DFT results

Compound  Space group  Theory  Remark  ΔE_f [eV atom⁻¹]
TaTiB₂  Amm2, orthorhombic  SevenNet-l3i5 (machine-learned potential)  -  -0.9
Sc2InGa2N5  C2/m  PET-MAD-S 1.6 (machine-learned potential)  -  -0.9
V₂ScLaO₈  I-4m2, tetragonal  PBEsol  -  -3.0
Ag₂AsOF₅  Imm2, orthorhombic  SevenNet-l3i5 (machine-learned potential)  -  -1.5
In₄HgP₄Se  R3m, rhombohedral  HSE06  -  -0.3
Lu₂Ba₃O₇  I4/mmm, tetragonal  PBEsol  -  -2.8
IrVZr  Imma, orthorhombic  r²SCAN  -  -0.8
W₅Nb₃  Pmm2, orthorhombic  HSE06  -  0.1
LaZnCu4  F-43m  LDA  -  -0.1
Mo₃TaTi₂  P2/m, monoclinic  r²SCAN  -  -0.1
RbKTl2Br3Cl  Pm  r²SCAN  -  -1.6
Sr₂BaSiO₅  Fmmm, orthorhombic  r2SCAN+D3(BJ)  -  -3.2
ZrAuAl  F-43m  PET-MAD-S 1.6 (machine-learned potential)  -  -0.6
ordered In₀.₂₅Ga₀.₅Al₀.₂₅Sb  R3m, rhombohedral  SCAN  -  -0.2
ScSbO₄  P2₁/c, monoclinic  PBEsol  -  -2.4
CuCdMg₂S₄  R3m, rhombohedral  PBEsol  -  -0.8
GaZnMg₆  Pm-3, cubic  LDA  -  0.0
Sc2InO  R-3m  TM  -  -1.8
K₃SbSe₃  R3m, rhombohedral  SevenNet-0 (machine-learned potential)  -  -0.9
V₄HfSe₁₀  P-3m1, trigonal  PBEsol  doubtful: it includes the strain energy of another functional's geometry  -0.8
HgPdTl₂I₆  C2/m, monoclinic  SevenNet-l3i5 (machine-learned potential)  -  -0.5
CuAuPt₂  P4mm, tetragonal  LDA  -  0.0
Ga₃ScSe₂Te₄  R3m, rhombohedral  LDA  doubtful: it includes the strain energy of another functional's geometry  -0.5
SnTiZrS₆  P3m1, trigonal  HSE06+D3(BJ)  -  -1.3
ScYPt2  Amm2  SCAN+rVV10  doubtful: it includes the strain energy of another functional's geometry  -1.4
PtHfBa₂O₆  Fm-3m, cubic  PBEsol  -  -2.6
ordered YSb₀.₂P₀.₈  Immm, orthorhombic  OFR2  doubtful: it includes the strain energy of another functional's geometry  -1.6
Ga₂PbS₂Se₂  Cccm, orthorhombic  LDA  doubtful: it includes the strain energy of another functional's geometry  -0.6
CaV2PdO8  P-3  r²SCAN  -  -2.1
Sn₂MgS₂Se  Immm, orthorhombic  r²SCAN  -  -0.7
SnLi₂Cs₂O₄  C2/m, monoclinic  RPA@r2SCAN  -  -1.8
Ti3Pt3Ge2Si  P3m1  WC  doubtful: it includes the strain energy of another functional's geometry  -0.9